DFT results

Q: What does PBEsol give for WV in Fd-3m (2/2 superlattice)?
A: The intrinsic resistivity at 300 K is 7.5 μΩ·cm.